## AlGaAg₆ (P4/mmm, tetragonal), neutral O interstitial defect (Oᵢ), simulation box of 32 atoms
HISS results
average DOS within approximately ±0.4 eV of the Fermi level: 0.225 states/eV per atom